When a (10-11) film of Co2PdNi2 (about 9 Å thick (on the ordered crystal's own axes), with Ru for the outermost Pd) is calculated with GGA-PBEsol, the density of states N(E) averaged over approximately E_F ± 0.2 eV is 1.298 states/eV per atom, the DOS spin polarization near E_F is -58.15 % and the largest local spin magnetic moment μ_spin is 1.909 Bohr magnetons.

When a neutral C-on-Al antisite in TiMoAlC (P63mc) (32-atom cell) is calculated with r²SCAN, the average displacement of first-nearest-neighbor atoms away from the defect site is -0.057 Å and the largest host-atom relaxation distance is 0.145 Å.

When the tetragonal CuGaAl(100) surface (P4/nmm) (16.3 Å film) is calculated with optB88-vdW (remark: doubtful: it includes the strain energy of another functional's geometry), the surface energy per unit area is 1.12 J m⁻².

When the orthorhombic ScAgSe2(100) surface (P2_12_12_1) (4.0 Å film) is calculated with r²SCAN, the ionization energy is 6.01 eV.

We ran AM05 on BaSr3O3 (R3m) (remark: doubtful: it includes the strain energy of another functional's geometry) and found that its mixing energy relative to Ba4O3 and Sr4O3 in the P-43m structure is 8.146 meV/atom.

We ran DFT-LDA on the Sn_Si defect (site 4 of 9) in monoclinic ordered Ge2.5Si4.5C (Pm) (1 in 18) (remark: doubtful: it includes the strain energy of another functional's geometry) and found that its ΔE_sub is 0.83 eV.

We ran DFT-LDA on the (100) surface of NaFe2Sb2 (I4/mmm) (3.5 Å film) and found that its density of states N(E) averaged over approximately E_F ± 0.2 eV is 0.556 states/eV per atom, its DOS spin polarization near E_F is -53.32 % and its largest local spin magnetic moment μ_spin is 2.655 Bohr magnetons.

We ran WC on the tetragonal MgLa3Al2(110) surface (P4/mmm) (7.9 Å film) and found that its calculated bandgap is 0.00 eV.

When the V_Y⁰ defect in trigonal Y3ZnGa3Ge2 (P31m) (27-atom cell, from the pure elements) is calculated with GGA-PBEsol, the formation energy E_f is 2.56 eV.

We ran PET-MAD-S 1.6 (machine-learned potential) on monoclinic PdAu3Cu2Sn8 (Pm) and found that its ΔE_f is -0.11 eV per atom.

When the (110) surface of Co4Zn (I4/m) (11.8 Å film) is calculated with GGA-PBEsol, the work function is 4.44 eV.

When monoclinic Ca2PtSi (P2_1/m) is calculated with GGA-PBEsol, the mean Ca–neighbor distance (7 nearest neighbors) is 3.131 Å.

We ran SevenNet-0 (machine-learned potential) on rhombohedral BaPd2Ga (R-3m) (remark: without LO-TO splitting) and found that its highest optical phonon frequency at Γ is 163 cm-1.

We ran DFT-LDA on the Sc_Y⁰ defect in rhombohedral YSc2Pd4In (R-3m) (32-atom cell) and found that its density of states N(E) averaged over approximately E_F ± 0.4 eV is 0.618 states/eV per atom.

We ran r²SCAN on a 2D sheet of monoclinic CoPtSe4 (P2/m) (2 layers) and found that its density of states N(E) averaged over approximately E_F ± 0.2 eV is 0.560 states/eV per atom.

We ran DFT-LDA on the rhombohedral Ir2Cu3(10-11) surface (R-3m) (6.9 Å film) (remark: doubtful: it includes the strain energy of another functional's geometry) and found that its surface energy per unit area is 2.94 J m⁻².

When monoclinic NbTeBr3 (P2/c) is calculated with HSE06+D3(BJ), the calculated widest DOS gap near the Fermi level E_F is 1.508 eV and the calculated energy gap between occupied and unoccupied states is 1.508 eV.

We ran PET-OMat-S (machine-learned potential) on tetragonal ordered Mg0.25Hg0.5Zn0.25Se (I-42m) and found that its ΔE_f is -0.57 eV per atom.

When monoclinic Bi2InS4Cl (C2/m) is calculated with RS-DDH, the calculated widest DOS gap near the Fermi level E_F is 2.435 eV and the calculated energy gap between occupied and unoccupied states is 2.435 eV.

When the (101) surface of Ag9Cu (P4/m) (13.5 Å film) is calculated with HSE12 (remark: doubtful: the k-mesh, or the interpolation on it, may be too coarse), the density of states N(E) averaged over approximately E_F ± 0.2 eV is 0.240 states/eV per atom.

When trigonal Fe3Co3Ni4 (P3m1) is calculated with r²SCAN, the density of states N(E) averaged over approximately E_F ± 0.4 eV is 0.789 states/eV per atom, the DOS spin polarization near E_F is -66.10 % and the largest local spin magnetic moment μ_spin is 2.810 Bohr magnetons.

We ran r²SCAN on the Ga_Pt defect (next to 2 Mo, 6 Ni and 4 Pt) in orthorhombic MoPt6Ni5 (Cmmm) (1 in 18) and found that its density of states N(E) averaged over approximately E_F ± 0.4 eV is 0.906 states/eV per atom, its DOS spin polarization near E_F is -36.81 % and its largest local spin magnetic moment μ_spin is 0.880 Bohr magnetons.

We ran HSE on the (101) surface of SrAl2Te4 (P4/nbm) (7.7 Å film) and found that its surface energy per unit area is 0.47 J m⁻².

When Ag6AsPS6 (R3) is calculated with DFT-LDA (remark: doubtful: it includes the strain energy of another functional's geometry), the mixing energy relative to Ag3AsS3 and Ag3PS3 in the R3c structure is -0.066 meV/atom.